DFT results

TiSnO4 [I-4m2, #119] was studied in rigid-ion Morse (force field), where its Voigt–Reuss–Hill shear modulus equals 75.00 GPa, its Hill Young's modulus E_H equals 197.3 GPa, its ΔH_mix relative to SnO2 (I41/amd) and TiO2 (I41/amd) equals 12.22 meV atom⁻¹, its Hill-averaged Poisson ratio equals 0.315, its speed of sound (longitudinal, polycrystalline) equals 7.325 km s⁻¹ and its transverse acoustic velocity v_T in polycrystalline form equals 3.805 km s⁻¹.

InAuCuSb(11-20) surface [P3m1, #156] (4.3 Å slab) was studied in PBEsol, where its density of states within about 0.2 eV of the Fermi energy equals 0.685 states/eV per atom.